Calculated properties

- Se_N at an interfacial N dangling bond with Si2Ga back-bonds in Si₃N₄ on the polar faces of Al₀.₂₅Ga₀.₇₅N, 1.3 Å inside a-Si₃N₄, from interface 1, the metal face (0001) of Al₀.₂₅Ga₀.₇₅N against Si₃N₄: DFT-HSE06 (remark: one site in one model; this method missed its lab check) isotropic hyperfine coupling constant A_iso of the 77Se nucleus with the most spin density, charge state +1 858.6 MHz